Calculations on Br₆NiRb₂ (#225) with r2SCAN+U+rVV10 yield a plasma energy of 1.56 eV, an rms Fermi velocity ⟨v_F²⟩^(1/2) of 2.32 ×10⁵ m/s, a ρ·λ of 50.5 ×10⁻¹⁶ Ω m² and a spin polarization P of the electric current of 94 %. Calculations on Mg2Ag5Al3 (C2/m) with r²SCAN yield a bandwidth of hyperbolic dispersion of 0.00 eV and an interband ε2 averaged over 800–2500 nm of 41.